With r2SCAN ΔSCF, we obtain for a Ga atom (with a share of the trapped electrons; neighbours O at 1.90, 1.92 and 1.95 Å; nearest metal Zn at 2.55 Å; 1.58 Å from the defect) at an O vacancy (charge 0; the missing O was bonded to 1 Ga and 2 Zn; nearest metals Ga at 1.6 Å, Zn at 1.7 Å, Zn at 2.1 Å, Zn at 2.9 Å and Ga at 3.0 Å) in low-density amorphous structure of InGaZnO4 at 5.24 grams per cubic centimetre (remark: not checked against measurements; a learned potential made the glass; includes a lasting rearrangement of the glass) a core-level Ga 2p binding-energy shift (relative to its element's mean in the defect-free film) of -0.62 eV.